bare Pt(111), one impact of a neutral 14.3 eV Xe atom, incident at 45° from the normal, on a line that passes 1.17 Å from Pt at the top and 1.94 Å from Pt at the top, slab at 0 K, depths below the host's highest atom, negative above it
functional: r²SCAN molecular dynamics
remark: one trajectory, not a mean
potential energy change at 1.3 fs: -0.07 eV
potential energy change at 16.5 fs: -0.11 eV
potential energy change at 30.6 fs: -0.10 eV
potential energy change at 44.8 fs: 0.07 eV
potential energy change at 59.1 fs: 0.63 eV
potential energy change at 74 fs: 2.98 eV

dimerized Si(100) (2×1) with a single F chemisorbed on every dimer atom, one impact of a neutral 15 eV Ar atom, incident along the normal, aimed at a point 0.1 Å from the highest Si atom, on a line that passes 0.59 Å from F 1.5 Å above the top and 0.10 Å from Si at the top, slab at 0 K, depths below the host's highest atom, negative above it
functional: r²SCAN molecular dynamics
remark: one trajectory, not a mean
potential energy change at 328.4 fs: 6.83 eV

H-passivated Si₀.₅Ge₀.₅(100)-2×1 (one H on every dimer atom) after an uptake of 2.4 HCl/nm², recoil ejection of GeH2 from the surface, COM kick to GeH₂ along the outward normal, E_recoil = 5.174 eV, 2 Ge-Ge bonds to slab, group's Ge at depth 3.11 Å from topmost atom, A_cell = 1.22 nm², T = 0 K, one run
functional: r²SCAN molecular dynamics
potential energy change at 16.19 fs: 0.94 eV
potential energy change at 31.59 fs: 2.20 eV
potential energy change at 53.59 fs: 3.39 eV
potential energy change at 91.53 fs: 3.70 eV
potential energy change at 146.98 fs: 3.92 eV
potential energy change at 196.54 fs: 3.62 eV

clean W(110) + 3.5 Cl/nm², recoil ejection of Cl from the surface, T = 0 K, cell area A = 0.85 nm², E_recoil = 4.479 eV, outward and ⊥ surface, outermost Cl bound to 3 substrate W atoms, single trajectory
functional: r²SCAN molecular dynamics
potential energy change at 10.5 fs: 0.62 eV
potential energy change at 23.09 fs: 1.65 eV
potential energy change at 38.09 fs: 2.51 eV
potential energy change at 53.08 fs: 3.04 eV
potential energy change at 74.73 fs: 3.46 eV
potential energy change at 100.21 fs: 3.67 eV

initially bare monoclinic HfO2(-111), then modified (O replaced by 2 Br: 3.1 per nm²), recoil ejection of Br from the surface, outermost Br atom with 1 Br-Hf bond to the surface, 4.961 eV recoil along the outward surface normal, 1.31 nm² cell, 0 K, single trajectory
functional: r²SCAN molecular dynamics
remark: the fragment may still share charge with the slab where its flight was stopped
potential energy change at 15.94 fs: 0.69 eV
potential energy change at 33.5 fs: 1.59 eV
potential energy change at 51.5 fs: 2.23 eV
potential energy change at 72.5 fs: 2.72 eV
potential energy change at 93.49 fs: 2.97 eV